Calculated properties

At the r²SCAN level, barium hafnium sulfide (BaHfS3) in R-3c, rhombohedral shows a distance to the next valence band of 0.06 eV. At the r²SCAN level, BaMgMo2O8 in P-3m1, trigonal shows a distance to the next valence band of 0.17 eV. At the r²SCAN level, La2OSeF2 in P63/m shows a distance to the next valence band of 0.00 eV. According to r²SCAN, K4U5O15(TeO3)2 in P-1, triclinic has a distance to the next valence band of 0.22 eV. At the r²SCAN level, sodium carbide (Na2C2) in Immm, orthorhombic shows a distance to the next valence band of 0.88 eV. At the r2SCAN+rVV10 level, Tl3AsSe4 in Pnma, orthorhombic shows a distance to the next valence band of 0.00 eV. At the r²SCAN level, BaPr2PtO5 in P4/mbm, tetragonal shows a distance to the next valence band of 0.00 eV. According to r2SCAN+rVV10, Na2Sc2HfSe6 in C2/m, monoclinic has a distance to the next valence band of 0.00 eV.